Calculations on a (100) thin film of Au-Ag-In compound Au6AgIn2 (about 9 Å thick, with Sn for the outermost In) with BEEF-vdW yield a WF of 4.60 eV.

With r2SCAN+D3(BJ)-ATM, we obtain for the (001) facet of Y5SnS4 (yttrium tin sulfide) in I4/m, No. 87 (11.2 Å film) a WF of 2.91 eV.

Calculations on the (110) surface of Sc3Te2S2 in C2/m (10.7 Å film) with r2SCAN+SOC yield a WF of 4.27 eV.

Calculations on the (110) surface of Ru2NiAl2 in I4mm (8.3 Å film) with r2SCAN yield a WF of 4.90 eV.

With HSE06, we obtain for the (100) facet of Hf-Au compound HfAu5 in C2/m, No. 12 (13.2 Å film) a WF of 4.94 eV.

Calculations on the CGeY3 (100) surface in Cmcm, No. 63 (3.7 Å film) with r2SCAN+SOC (remark: doubtful: the cells may differ in a second way, such as a distortion that only some of them made, so their differences needn't come from the stated change) yield a WF of 2.66 eV.

Calculations on the (10-10) surface of Cu2Si in P-62m (4.0 Å film) with LDA yield a WF of 4.95 eV.

With rev-vdW-DF2, we obtain for the (11-20) facet of AuSb (gold antimonide) in R-3m, No. 166 (6.1 Å film) a WF of 4.83 eV.

With PBEsol, we obtain for the (010) facet of Y-Ni-Al compound YNiAl3 in Pnma, No. 62 (6.0 Å film) a WF of 4.07 eV.

Calculations on the (11-20) facet of Zr-Sn compound Zr2Sn in P63/mmc, No. 194 (10.0 Å film) with LDA yield a WF of 4.45 eV.

Calculations on a (100) thin film of BCo2GeY (about 7 Å thick (on the ordered crystal's own axes), with Cu for the outermost Co) with HSE12 yield a WF of 3.36 eV.

Calculations on the (010) facet of Co-Pt-Ni compound Co4Pt3Ni in Immm, No. 71 (5.6 Å film) with HSE06 (remark: doubtful: the cells may be in different spin or electronic states, so their differences needn't come from the stated change) yield a WF of 4.60 eV.

Calculations on the (110) facet of Sc-Zr-Rh compound Sc4ZrRh5 in P4/mmm, No. 123 (4.5 Å film) with r2SCAN yield a WF of 3.80 eV.

Calculations on the α-Si2U (100) surface (7.7 Å film) with HSE06 yield a WF of 3.79 eV. In the lab, Si2U (phase not stated) shows a work function of 3 eV (thermionic emission).

Calculations on the (100) facet of Cu-Zn compound Cu2Zn3 in Fdd2, No. 43 (4.3 Å film) with PBEsol yield a WF of 4.63 eV.

With HSE06, we obtain for the (100) surface of Pt2GeSi2 in P21/m (11.9 Å film) a WF of 4.68 eV.

With MS-PBEl, we obtain for the (110) surface of Mg2AuAg in Fm-3m (18.5 Å film) a WF of 4.04 eV.

With HSE06, we obtain for the (110) surface of Li8Pb3 in C2/m (8.1 Å film) a WF of 3.76 eV.

Calculations on the (110) surface of Ag4Cu in P4/mmm (8.0 Å film) with PBEsol yield a WF of 4.42 eV.

Calculations on the (110) facet of Y-Au-Zn compound Y4Au3Zn in P4/mmm, No. 123 (5.0 Å film) with r2SCAN+SOC yield a WF of 3.39 eV.

With HSE06, we obtain for Ga substituting for Ge (next to 2 S and 4 Se) in a sheet of Sn2Ge2S3Se5 (1 in 4) (remark: doubtful) a WF of 6.61 eV.

Calculations on the (110) facet of Bi-Pd compound Bi2Pd in Fm-3m, No. 225 (7.2 Å film) with LDA yield a WF of 4.33 eV.

With r2SCAN, we obtain for the (001) surface of Ti2Nb2C3 in C2/m (15.8 Å film) a WF of 3.38 eV.

Calculations on the (101) facet of Mg-Pd-Au compound Mg4Pd5Au in P4/mmm, No. 123 (12.6 Å film) with HISS yield a WF of 3.80 eV.

With PBEsol, we obtain for the (110) facet of InSn2Se4 (indium tin selenide) in I-42d, No. 122 (10.4 Å film) a WF of 5.15 eV.

Calculations on a two-dimensional crystal of BiSe4Te in P2/m, No. 10 (2 layers) with HSE06+D3(BJ) yield a WF of 5.93 eV.

With r2SCAN, we obtain for the CN3Nb3Ti (11-20) surface in R3m, No. 160 (7.7 Å film) a WF of 3.50 eV.

Calculations on the (10-10) facet of Y-Au-Ag compound Y3Au2Ag3 in P-62m, No. 189 (6.4 Å film) with r2SCAN yield a WF of 3.36 eV.

Calculations on the (001) facet of Y-Ni-Au compound YNiAu in P21/c, No. 14 (6.8 Å film) with LDA yield a WF of 3.81 eV.

With LDA, we obtain for the (001) surface of Zr2Si in I4/mmm (7.6 Å film) a WF of 3.12 eV.

With r2SCAN+SOC, we obtain for the (100) facet of La-Pt-Zn compound LaPt2Zn2 in I4/mmm, No. 139 (6.0 Å film) (remark: doubtful) a WF of 3.76 eV.

With PBEsol, we obtain for the (110) surface of CrFeSb4 in P2/m (11.1 Å film) a WF of 4.53 eV.